First-principles data

When tetragonal Ba₂ZrNbO₆ (barium zirconium niobium oxide) in P4/mmm (-2.4% biaxial strain in the (100) plane) is calculated with PET-OMAD-S (machine-learned potential), the strain energy is 20.06 meV per atom and the mean biaxial stress (tension positive) is -9.981 GPa.